Computed values

Formula	Space group	System	Functional	WF [eV]
Lu2FeAl3	R-3m	(11-20) surface plane	r²SCAN	4.04
Zr2Ti3Si4	P21/c	(20-1) surface	r²SCAN	4.03
TaNiB	Cmcm	(170) surface plane, treated as non-magnetic	r²SCAN	4.68
Mg3Pd3Au2	Pmmm	(111) surface plane	r²SCAN	4.14
YPdSn	Pnma	(101) surface plane	r²SCAN	3.34
413 MAX phase AlTi4N3	-	(10-10) surface plane	r²SCAN	3.48
orthorhombic CaVO3	Pnma	(021) surface plane	PBEsol	4.39
Ca2Au3As	Cmce	(021) surface	r²SCAN	4.02